With RPBE on rescaled rev-vdW-DF2 geometries, we obtain for one oxygen atom incorporated on the silicon sublattice in the outermost plane of the silicon-terminated (101̄2) face of NbSi₂ (O does not stay on-site when relaxed) (remark: the same calculation in rev-vdW-DF2 missed its lab check on pure metals) an incorporation energy of O in place of Si (vs. gaseous H₂O less H₂ for O, crystalline Si for the removed atom) of -0.17 eV and a seg. energy (ref. like site at depth 4.1 Å, negative favors this site) of -3.21 eV.